DFT results

substitutional F on the O site in amorphous Ga-Zn-O (Ga:Zn = 1:5), charge -1, as a fluoride ion, with two electrons trapped near it, with F bonded to Zn at 2.04 Å, Zn at 2.06 Å, Zn at 2.15 Å
functional: r²SCAN
remark: a learned potential made the glass; in a larger cell the conduction band may take its electrons
highest harmonic wavenumber of the defect's atoms, with the host held: 359 cm-1
Bader charge of that F: -0.81 e

otherwise H-covered Si(001) with a (2×1) reconstruction, reaction SiH2Cl2(g) → SiH2Cl* + Cl* (dissociative adsorption; SiH2Cl goes to the Ge atom and Cl to the Si atom) at the two atoms of one dimer (bare Si and bare Ge), 2.36 nm² supercell
functional: rev-vdW-DF2//r²SCAN+rVV10
remark: not checked against measurements
adsorption energy before reaction (negative if bound): -0.42 eV
reaction energy (from the separated reactants to the product): -1.88 eV

Ti at the Σ3(111)[1-10] symmetric tilt CTB of fcc Rh, number of solute atoms per unit GB area = 1.33 nm⁻²
functional: RPBE
remark: the same calculation in r2SCAN missed its lab check
segregation energy from its most stable site in bulk Rh (negative if bound) (most stable site): -0.08 eV

near-interface oxygen vacancy in a-SiO2/a-InGaZnO4, structural model 2, 0.5 Å deep in the a-SiO2 layer measured from interface 2, bonded to 1 Si and 2 Zn
functional: r²SCAN
remark: one site in one model; shallow levels aren't counted; includes a wider rearrangement of the stack
stable charge across the gap of amorphous InGaZnO4: 2 e

(10-10) surface of GaN with one NH2 group bonded to each outermost gallium and one hydrogen atom to each outermost nitrogen, band of the antisymmetric Ga-N stretch of NH bonded to three Ga (mixed with the skeletal bend at NH bonded to three Ga; skeletal bend at Ga bonded to four N; 11 modes per cell), 1.0 nm² surface cell
functional: GGA-PBEsol
remark: less sure, as it couples to atoms that were held
harmonic wavenumber (intensity-weighted mean): 567 cm-1

ordered Hf0.5Zr0.5O2 [No. 7], point defect V_Zr, spin-polarized, total moment 0 μB at charge state 0 and 1 μB at charge state -1
functional: HSE
remark: the same atoms are lower as another defect
mass-weighted displacement ΔQ between the charge states (0/-1): 6.41 amu^½ Å
largest displacement of an atom between the charge states (0/-1): 1.07 Å

gaseous NH2Cl, name: chloroamine
functional: CCSD(T)//ωB97X-D3(BJ)
vertical ionization energy: 10.38 eV

polar orthorhombic hafnium dioxide [No. 29], point defect B_O, occupying 4a, 3 Hf + 1 O coordination at an average 2.21 Å, most favourable growth limit (B at -1.57 eV, O at -5.64 eV relative to the elements)
functional: r²SCAN with HSE06 band edges
remark: not checked against measurements
formation energy with Fermi level at valence band top (charge -2): 14.18 eV
formation energy with Fermi level at valence band top (charge -3): 18.47 eV